DFT results

[r2SCAN] chromium at the (20-21)[1-210] symmetric tilt grain boundary in hcp ruthenium, replacing Ru at the most open boundary site, coverage of one solute atom per 0.72 nm² (remark: this method missed its lab check): solute binding energy relative to a substitutional site in bulk Ru, negative if bound = -0.16 eV